Calculated properties

Formula  System  Method  Remark  Result
the gas-phase ion-pair formation e⁻ + SiH2Me2 → SiH2Me⁺ + CH3⁻ + e⁻  -  r2SCAN-D4//ωB97X-D3(BJ)  not checked against measurements  Eth (thermochemical, 0 K) 11.16 eV
clean (111)-oriented platinum surface  one impact of a neutral 4 eV Xe atom, polar angle of incidence 45°, impact parameters of 0.97 Å and 1.34 Å with respect to two first-layer Pt atoms, surface temperature 0 K, evaluated when the force on the projectile peaks  r2SCAN meta-GGA  not checked against measurements; one trajectory, not a mean  P.E. w.r.t. the resting slab and a non-interacting projectile 1.56 eV